| Crystal | System | Theory | Remark | Bulk-to-free-surface segregation energy of an interstitial solute, bulk WSi₂ to WSi₂ fracture surface (negative ⇒ segregation favoured) [eV] |
|---|---|---|---|---|
| interstitial C at the coincidence interface of tetragonal WSi2(110) with Ti-terminated TiN(111) | one solute atom per 0.71 nm², matched at 4:9 surface cells, rotated by 0.2°, TiN strained by 1.2% and 0.4% | DFT-r2SCAN | not checked against measurements; an idealized interface, with no sites tried inside the TiN; the conductor would break within itself first | -4.76 |